B1 RbF(2 1 0) slab, half a plane of RbF termination above RbF / r2SCAN / displacement of surface fluorine atoms away from the middle of the slab: -0.10 angstrom / displacement of surface rubidium atoms away from the middle of the slab: -0.03 angstrom
tetragonal double perovskite WZnSr2O6(1 1 2) slab, 2 O termination above O / r2SCAN / displacement of surface oxygen atoms away from the middle of the slab: -0.09 angstrom
Zn2AuCa5(1 0 1) slab (space group I4/mcm), half a plane of Ca termination above Ca and Zn / r2SCAN / displacement of surface calcium atoms away from the middle of the slab: -0.03 angstrom
Gd2BaO4(1 1 1) slab (space group Fd-3m), half a plane of Gd termination above Ba / r2SCAN / displacement of surface gadolinium atoms away from the middle of the slab: -0.24 angstrom
Mg2Si2AsP3(0 0 1) slab (space group C2), half a plane of As termination above Mg / r2SCAN / displacement of surface arsenic atoms away from the middle of the slab: -0.32 angstrom
GdCo2Si2 (space group I4/mmm), (001) surface, ending in half a plane of Gd over Si / r2SCAN / displacement of surface gadolinium atoms away from the middle of the slab: -0.29 angstrom
Hg4Ni(1 0 0) slab (space group Im-3m), half a plane of Hg termination above Ni / r2SCAN / displacement of surface mercury atoms away from the middle of the slab: 0.18 angstrom
Sr2GaNbO6 (space group I4/m), (101) surface, ending in half a plane of Ga over O / r2SCAN / displacement of surface gallium atoms away from the middle of the slab: -0.63 angstrom
ZrHfO4(1 0 0) slab (space group I41md), O termination above HfZrO2 / r2SCAN / displacement of surface oxygen atoms away from the middle of the slab: 0.00 angstrom
Tm2SrO4(0 0 1) slab (space group Pnma), O termination above O and Sr / r2SCAN / displacement of surface oxygen atoms away from the middle of the slab: -0.20 angstrom
Sn4Se3S2 (space group C2/m), (31-2) surface, ending in S over Sn4Se3 / r2SCAN+rVV10 / displacement of surface sulfur atoms away from the middle of the slab: 0.06 angstrom
GaLa3O(1 1 0) slab (space group Pm-3m), half a plane of La termination above LaGaO / r2SCAN+rVV10 / displacement of surface lanthanum atoms away from the middle of the slab: -0.37 angstrom